Calculated properties

PET-OMAD-S+D3(BJ) (machine-learned potential) predicts that Ga1 In1 P1 Sb1 [P3m1, trigonal] (at 6 GPa) has a lowest optical phonon frequency at Γ (imaginary shown as negative) of 25.11 1/cm.